| crystal | space group | case | theory | remark | result |
|---|---|---|---|---|---|
| GaAl2P3 | I-4m2 | -2% biaxial strain in the (100) plane | MACE-MPA-0 (machine-learned potential) | - | V/N 20 Å3/atom |
| CdHgS2 | R3m | -1.2% biaxial strain in the (0001) plane | DFT (r2SCAN) | - | calculated band gap Eg 0.5 eV |
| hexagonal ReWS4 | P-6m2 | - | SCAN | doubtful: it includes the strain energy of another functional's geometry | heat of formation -0.6 eV atom⁻¹ |
| TaCu | C2/m | - | MACE-MPA-0 (machine-learned potential) | - | bulk modulus 166 GPa |